Computed values

1. FeSi-type OsSi (P213), (111) surface, ending in Os over 3 Si, from the bulk band edges: hybrid DFT (HSE06) electron affinity (EA) 3.8 eV
2. Ta2O5 (C2/m), (100) surface, O termination above TaO, from the bulk band edges: DFT (r2SCAN) electron affinity (EA) 4.3 eV; vs experimental value: Ta2O5 (phase not stated): electron affinity 3.3 eV
3. TlFe2S2 (Cmcm), (150) surface, S termination above TlFe2, from the bulk band edges: DFT (r2SCAN) electron affinity (EA) 3.8 eV
4. Sr3Ti2VO9 (C2/m), (110) surface, ending in half a plane of O over SrTiO, from the bulk band edges: hybrid DFT (HSE06) electron affinity (EA) 4.4 eV